1. Ti3Rh [No. 223]: DFT (LDA) formation energy per atom -0.5 eV atom⁻¹
2. In3Al2GaN6 [C2/m]: DFT-PBEsol (remark: doubtful) formation energy per atom -0.3 eV atom⁻¹
3. B2PAs [I-42d], -3% uniaxial strain along [110]: r2SCAN+D3(BJ) lowest ω_opt(Γ) (< 0 if imaginary) 224.4 cm^-1
4. CsZnInBr5Cl [No. 1]: PET-OMAD-S (machine-learned potential) B0 15 GPa
5. Sr4GeS5 [No. 79], at 4 GPa: HSE12s lowest ω_opt(Γ) (< 0 if imaginary) 40.64 cm^-1
6. MgHfAgZn [No. 216]: BEEF-vdW B0 87 GPa
7. Zn2Cu [No. 129], ε_biax = -1.2% in the (001) plane: DFT (r2SCAN) (remark: doubtful) energy difference ΔE with respect to the unstrained lattice 0.868 meV atom⁻¹
8. TeAsI [P3m1]: HSE06+D3 calculated E_gap 1.5 eV